Calculated properties

We ran r2SCAN on Zr12Pb5C8 (P63/mmc) and found that its formation enthalpy is -0.84 eV/atom.